DFT results

Q: What does LAK on r2SCAN geometries give for an In atom (bonded to 6 O; 2.66 Å from the defect) at interstitial H (charge +1; as a hydroxyl; nearest metals Zn at 2.4 Å, In at 2.6 Å, In at 2.7 Å, In at 2.8 Å and In at 2.8 Å) in InGaZnO$_{4}$ (amorphous, quench rate = 3 K/ps) (remark: such values missed their lab check, which had only other elements; a learned potential made the glass)?
A: The ¹¹⁵In quadrupolar coupling constant C_Q is -176 MHz.

Task: estimate the LAK on r2SCAN geometries result for an In atom (bonded to 5 O; to 6 O without the defect; 2.20 Å from the defect) at an O vacancy (charge 0; the missing O was bonded to 2 In and 1 Zn; nearest metals In at 1.7 Å, Zn at 2.0 Å, In at 2.2 Å, In at 3.1 Å and Zn at 3.8 Å) in non-crystalline In-Zn oxide of metal composition In:Zn = 1:1 (remark: such values missed their lab check, which had only other elements; a learned potential made the glass).
Answer: ¹¹⁵In quadrupolar coupling constant C_Q 253 MHz

Q: What does HSE06 on r2SCAN geometries give for an In atom (bonded to 6 O; 3.98 Å from the defect) at interstitial H (charge -1; as H on metal; nearest metals Zn at 1.8 Å, In at 2.0 Å, In at 2.1 Å, Zn at 3.2 Å and In at 3.3 Å) in amorphous phase of In-Ga-Zn-O with 10:1:1 cation stoichiometry (remark: such values missed their lab check, which had only other elements; a learned potential made the glass; usually not the lowest form at this charge)?
A: The ¹¹⁵In quadrupolar coupling constant C_Q is 152 MHz.

Q: What does r2SCAN meta-GGA give for an In atom (bonded to 6 O at 2.13 to 2.29 Å) (the higher in coupling of 2 such) in In$_{2}$O$_{3}$ with an amorphous structure (no defects, quench #4) (remark: such values missed their lab check, which had only other elements; a learned potential made the glass)?
A: The ¹¹⁵In quadrupolar coupling constant C_Q is 184 MHz and the asymmetry parameter of the nuclear quadrupole interaction is 0.13.

Task: estimate the r2SCAN meta-GGA result for an In atom (bonded to 5 O; 3.91 Å from the defect) at an O vacancy (charge 0; the missing O was bonded to 3 Ga; nearest metals Ga at 1.6 Å, Ga at 1.8 Å, Ga at 2.4 Å, Zn at 2.7 Å and Ga at 3.5 Å) in amorphous phase of In-Ga-Zn-O with 1:2:1 cation stoichiometry (remark: such values missed their lab check, which had only other elements; a learned potential made the glass).
Answer: ¹¹⁵In quadrupolar coupling constant C_Q 118 MHz and asymmetry parameter of the nuclear quadrupole interaction 0.52

Q: What does r2SCAN meta-GGA give for an In atom (bonded to 5 O; 2.95 Å from the defect) at interstitial H (charge -1; as a hydroxyl; nearest metals In at 2.4 Å, In at 2.5 Å, In at 2.9 Å, Ga at 2.9 Å and Ga at 3.3 Å) in amorphous phase of In-Ga-Zn-O with 3:1:1 cation stoichiometry (remark: such values missed their lab check, which had only other elements; a learned potential made the glass; metals trap two of the electrons, and in HSE06 such forms are almost never as stable as charge +1)?
A: The ¹¹⁵In quadrupolar coupling constant C_Q is 161 MHz and the asymmetry parameter of the nuclear quadrupole interaction is 0.13.

Task: estimate the r2SCAN meta-GGA result for an In atom (bonded to 5 O at 2.01 to 2.23 Å) in amorphous In-Ga-Zn oxide (In:Ga:Zn = 4:2:3) (defect-free, quenched sample 4) (remark: such values missed their lab check, which had only other elements; a learned potential made the glass).
Answer: ¹¹⁵In quadrupolar coupling constant C_Q -229 MHz and asymmetry parameter of the nuclear quadrupole interaction 0.56

Q: What does r2SCAN meta-GGA give for an In atom (bonded to 6 O; to 7 O without the defect; 3.95 Å from the defect) at interstitial H (charge +1; as a hydroxyl; nearest metals In at 2.5 Å, In at 2.7 Å, In at 2.7 Å, Ga at 2.8 Å and Ga at 2.9 Å) in non-crystalline In-Ga oxide of metal composition In:Ga = 3:1 (remark: such values missed their lab check, which had only other elements; a learned potential made the glass; includes a lasting rearrangement of the glass)?
A: The ¹¹⁵In quadrupolar coupling constant C_Q is -158 MHz and the asymmetry parameter of the nuclear quadrupole interaction is 0.56.